compound, space group, case, functional, remark, result
Zn2SeCl2, P-3m1, -, TASK, doubtful, hole effective mass mh* harmonically averaged over directions 0.458 m_0
B20 RuGe, -, -2% uniaxial deformation along [001], r²SCAN, without LO-TO splitting, highest phonon wavenumber at q = 0 (without LO–TO splitting) 302 cm-1
TaZrCGe, P-6m2, -, PBEsol, without LO-TO splitting, highest phonon wavenumber at q = 0 (without LO–TO splitting) 611 cm-1
MgInAlTe4 (magnesium indium aluminum telluride), I-4, -, r²SCAN, -, lowest zone-centre optic mode frequency (negative when imaginary) 54.13 cm-1
BaCaN4, C2, -1% biaxial strain in the (001) plane, r²SCAN, -, atomic volume 15 Å³/atom
TaNi6Cu intermetallic, P-6m2, -, r²SCAN, -, electronic DOS in a window of about ±0.2 eV centered on the Fermi energy 0.944 states/eV per atom
CaYPt2 intermetallic, P4/mmm, +0.75% uniaxial deformation along [001], HSE06, doubtful, ⟨vF⟩ 6.591 10⁵ m/s
TaVB4 (tantalum vanadium boride), P6/mmm, superlattice with 1/1 periodicity, HISS+SOC, -, theoretical bandgap energy 0.0 eV
ordered Mg0.75Zn0.25O, P3m1, -0.75% (0001) biaxial strain, r²SCAN, -, atomic volume 12 Å³/atom
BaCaIn2N2 (barium calcium indium nitride), Imma, -, r²SCAN, -, atomic volume 21 Å³/atom
InAl2PAs2, Imm2, at 2 GPa, HSE06, -, theoretical lowest direct band-gap energy E_dir 2.539 eV
Zr2SnPtTe8 (zirconium tin platinum telluride), P3m1, -, rVV10, -, bulk modulus B 36 GPa
dilithium peroxide (LiO), P42/mmc, -, BLYP, doubtful, ⟨vF⟩ 2.788 10⁵ m/s; unscreened plasma energy in the basal plane 1.439 eV
CuC2NH2Br, P-1, -, BEEF-vdW, -, ΔHf -0.1 eV/atom
CuSnAsSe, R3m, on the lattice of CuGeAsSe, PBEsol, -, electronic DOS in a window of about ±0.2 eV centered on the Fermi energy 0.082 states/eV per atom
BaPdAs2 (barium palladium arsenide), Cmcm, -, PBEsol, without LO-TO splitting, highest phonon wavenumber at q = 0 (without LO–TO splitting) 207 cm-1